DFT results

2H-MoTe2 (P63/mmc) with P on 6.25% of the Te sites (1.6×10²¹ cm⁻³), bulk layered crystal, periodic array of neutral dopants, at the undoped r2SCAN+rVV10 lattice, site symmetry 3m / r²SCAN+rVV10 (remark: not checked against measurements) / mean nearest-neighbor distance of P: 2.388 Å / displacement of P from the lattice site: 0.35 Å / mean nearest-neighbor distance of the replaced atom in the undoped host: 2.722 Å
P-doped Si<sub>3</sub>Ge (P-4m2, 3.12% of Ge sites substituted, 3.8×10²⁰ cm⁻³), chemically ordered alloy, ordered neutral dopants, lattice constants fixed at pristine r2SCAN values, dopant site symmetry -42m / DFT (r2SCAN) (remark: not checked against measurements) / mean nearest-neighbor distance of P: 2.357 Å / displacement of P from the lattice site: 0.00 Å / mean nearest-neighbor distance of the replaced atom in the undoped host: 2.396 Å
P-doped 2H-MoS<sub>2</sub> (P63/mmc) with 1% of S sites substituted (3.7×10²⁰ cm⁻³), bulk layered crystal, periodic array of neutral dopants, at the undoped r2SCAN+rVV10 lattice, site symmetry 3m / r²SCAN+rVV10 (remark: not checked against measurements) / mean nearest-neighbor distance of P: 2.432 Å / displacement of P from the lattice site: 0.05 Å / mean nearest-neighbor distance of the replaced atom in the undoped host: 2.405 Å
3C polytype of SiC (F-43m) with phosphorus substituting for 3.12% of the carbon at a dopant density of 1.5×10²¹ cm⁻³, neutral dopant in a -43m configuration, repeated periodically, cell clamped at the dopant-free r2SCAN lattice / DFT (r2SCAN) (remark: not checked against measurements) / mean nearest-neighbor distance of P: 2.140 Å / displacement of P from the lattice site: 0.00 Å / mean nearest-neighbor distance of the replaced atom in the undoped host: 1.887 Å